Calculated properties

| formula | space group | case | theory | result |
|---|---|---|---|---|
| Zr5HfCN5 | P3m1 | - | PET-OMAD-S (machine-learned potential) | wavenumber of the lowest-lying optical phonon at the Brillouin zone centre (negative if imaginary) 81.65 cm^-1 |
| monoclinic Hg3Zn5O8 | Pm | using the Cd3Zn5O8 cell parameters | PBE | average nearest-neighbor distance ⟨dNN⟩ 2.025 Å; ⟨d⟩ from the Hg site to its 4 NNs 2.266 Å |
| InGa3O6 | Cm | +4.5% biaxial strain in the (001) plane | PBE | maximum first-shell bond length around gallium 2.263 Å; out-of-plane strain normal to (001) -2.351 % |
| monoclinic NbTi3O8 | P2/m | - | revPBE | electronic DOS in a window of about ±0.4 eV centered on the Fermi energy 0.337 states/eV per atom |